{"formula": "RbHgF (rubidium mercury fluoride)", "sg": "P4/nmm, #129", "xc": "B3PW91", "computed band gap [eV]": 2.7}
{"formula": "OSb2Se2", "sg": "Cmc2_1, #36", "xc": "r2SCAN meta-GGA", "mean electron mass [electron masses]": 0.25}
{"formula": "LiNbO3-type zinc metatitanate", "sg": "R3c, #161", "xc": "HSE06 hybrid DFT", "lattice constant a [Å]": 5.081, "lattice constant c [Å]": 13.73, "density [g/cm³]": 5.234, "mean distance to the nearest neighbour [Å]": 1.884, "mean distance from Ti to its 3 nearest neighbours [Å]": 1.850, "experimental value": "a = 5.095, c = 13.718 Å (LiNbO3 type); ZnTiO3 (R-3): density = 5.16 g/cm³"}
{"formula": "ordered Ga0.5Al0.5P", "sg": "P3m1, #156", "case": "+3% strain along [11-20], no Poisson relaxation", "xc": "MACE-MPA-0 (machine-learned potential)", "energy relative to the unstrained cell [meV/atom]": 8.288, "uniaxial stress, positive in tension [GPa]": 4.139}
{"formula": "Si2CSn", "sg": "Fmm2", "xc": "DFT (PBEsol)", "energy of formation [eV per atom]": 0.4}
{"formula": "CaAgSeI", "sg": "R-3m", "xc": "PET-OMat-S+D3(BJ) (machine-learned potential)", "lowest optical phonon at the zone centre (negative if imaginary) [cm⁻¹]": 29.07}
{"formula": "intermetallic Ta3W5", "sg": "Im-3m, #229", "xc": "PET-OMAD-S (machine-learned potential)", "energy of formation [eV per atom]": -0.1}
{"formula": "BaCu2Al3", "sg": "P6/mmm", "xc": "BLYP", "energy of formation [eV per atom]": -0.3}
{"formula": "NbAl3", "sg": "Pm-3m", "xc": "r2SCAN meta-GGA", "elastic constant C44 [GPa]": 106.5, "Poisson's ratio (Hill average)": 0.256, "longitudinal speed of sound in a polycrystal [km/s]": 7.184, "transverse speed of sound in a polycrystal [km/s]": 4.113, "elastic Debye temperature [K]": 544.1}
{"formula": "lithium indium telluride", "sg": "P-3m1, #164", "xc": "HSE06 hybrid DFT", "computed smallest direct gap [eV]": 1.497, "experimental value": "LiInTe2 (tetragonal, I-42d): band gap = 1.5 eV (direct)"}
{"formula": "SrPtP (strontium platinum phosphide)", "sg": "P-6m2, #187", "xc": "r2SCAN meta-GGA", "energy of formation [eV per atom]": -1.2}
{"formula": "Sc3Pt2Sn3", "sg": "P-62m", "xc": "AM05", "volume [Å³ per atom]": 20}
{"formula": "Ge3SiTa4Zr4", "sg": "Amm2, #38", "xc": "rMS-RPBEl", "remark": "doubtful: it includes the strain energy of another functional's geometry", "energy of formation [eV per atom]": -0.7}
{"formula": "hafnia", "sg": "C2/m, #12", "xc": "BLYP", "mean electronic relative permittivity": 3.882, "long-wavelength refractive index (mean over directions)": 1.970, "experimental value": "HfO2 (phase not stated): electronic permittivity = 4 (refractive index squared), refractive index = 1.95 (infrared)"}
{"formula": "Se2TeY2", "sg": "Immm, #71", "xc": "rSCAN", "remark": "doubtful", "hole mass (harmonic mean over directions) [m_e]": 0.579}
{"formula": "Cr3WSb8 (chromium tungsten antimonide)", "sg": "P422, #89", "xc": "r2SCAN meta-GGA", "energy of formation [eV per atom]": 0.2}
{"formula": "intermetallic Ni2CuSn", "sg": "I4/mmm, #139", "xc": "rev-vdW-DF2", "energy of formation [eV per atom]": -0.2}
{"formula": "AsBi3Ge2Hg2", "sg": "C2, #5", "xc": "DFT-LDA", "energy of formation [eV per atom]": 0.2}
{"formula": "BaCaCu4Si4 (barium calcium copper silicide)", "sg": "Cmmm, #65", "xc": "HSE06 hybrid DFT", "elastic Debye temperature [K]": 397.8}
{"formula": "YInSe3 (yttrium indium selenide)", "sg": "Cm, #8", "xc": "BEEF-vdW", "volume [Å³ per atom]": 31}
{"formula": "GePb4Te5", "sg": "I4/mmm, #139", "xc": "MACE-MPA-0 (machine-learned potential)", "volume [Å³ per atom]": 34}
{"formula": "Fr2CdTe2 (francium cadmium telluride)", "sg": "Ibam, #72", "xc": "r2SCAN meta-GGA", "lowest optical phonon at the zone centre (negative if imaginary) [cm⁻¹]": 30.46, "mean electronic relative permittivity": 4.483, "long-wavelength refractive index (mean over directions)": 2.117}
{"formula": "TiMo2Se6 (titanium molybdenum selenide)", "sg": "P3m1, #156", "case": "-1.5% (0001) biaxial strain, out-of-plane dimension fixed", "xc": "HSE06+D3(BJ)", "computed band gap [eV]": 0.0}
{"formula": "NbAuAl", "sg": "I4mm", "xc": "MACE-MPA-0 (machine-learned potential)", "volume [Å³ per atom]": 16}
{"formula": "In2S2Te", "sg": "I41md", "xc": "r2SCAN meta-GGA", "volume [Å³ per atom]": 32}
{"formula": "intermetallic EuAgBi", "sg": "P6_3mc, #186", "xc": "r2SCAN meta-GGA", "lowest optical phonon at the zone centre (negative if imaginary) [cm⁻¹]": 52.53}
{"formula": "MgCd2Se3 (magnesium cadmium selenide)", "sg": "Cmc2_1, #36", "case": "+2% (001) biaxial strain", "xc": "WC", "energy relative to the unstrained cell [meV/atom]": 5.373, "mean in-plane stress, positive in tension [GPa]": 1.540}
{"formula": "ordered HfSi0.25Ge0.75", "sg": "Pm, #6", "xc": "SCAN", "remark": "doubtful: it includes the strain energy of another functional's geometry", "energy of formation [eV per atom]": -0.7}
{"formula": "Cd4SSeTe2", "sg": "R3m", "xc": "r²SCAN+rVV10", "mean electron mass [electron masses]": 0.09}
{"formula": "Al2Cs2S3Se", "sg": "Pm, #6", "xc": "DFT (PBEsol)", "remark": "doubtful", "hole mass (harmonic mean over directions) [m_e]": 3.216}
{"formula": "lutetium(III) selenide", "sg": "R-3c, #167", "xc": "DD-r²SCANH+SOC", "computed band gap [eV]": 3.1}
{"formula": "ZnSnS3 (zinc tin sulfide)", "sg": "R-3, #148", "xc": "SevenNet-0 (machine-learned potential)", "remark": "doubtful: it relaxed to a cell whose proportions differ from the given one's by over 8%", "lowest optical phonon at the zone centre (negative if imaginary) [cm⁻¹]": 57.26}